## HfC (hafnium carbide) (Fm-3m, cubic), Ni diffusion by exchange with a vacancy, Hf-site substitutional–vacancy pair, vacancy also on the Hf site
r2SCAN results
Bader charge of Ni in the lowest-energy configuration: 0.33 e
magnetic moment of Ni in the lowest-energy state: 0 μ_B
relaxation volume in the lowest-energy state: -7.8 Å^3
shortest Ni-C distance in the lowest-energy state: 2.07 angstrom